Crystal; Symmetry; System; Method; Remark; Result
vitreous Al3O3N; -; reaction Al-O + NH3 → Al-NH2 + H-O of one molecule with one Al-O bond, at one 1.77 Å bond picked as typical, with the attacked Al bonded to 3 O and 1 N, and the leaving O to 3 Al at angles of 112° and 114° to the bond, before the molecule comes; r2SCAN+rVV10; a learned potential made the glass; "Bader atomic charge Q of the attacked aluminum centre 2.46 e; Bader charge q(O) of the leaving atom -1.67 e"
β-Ga2O3; C2/m; C on O's site next to Zn on Ga's site, charge 0, at a 3-fold site of O and a 4-fold site of Ga, C1 symmetry, atom: the defect's C, with 1 O, 2 Ga and 1 Zn as neighbours; r²SCAN; -; "largest wavenumber from the one-atom partial Hessian (rest of the lattice frozen) 730 cm⁻¹; single-atom vibrational frequency along the axis of intermediate stiffness with all other atoms frozen 710 cm⁻¹; lowest vibrational wavenumber from the single-atom partial Hessian (all other atoms frozen) 534 cm⁻¹"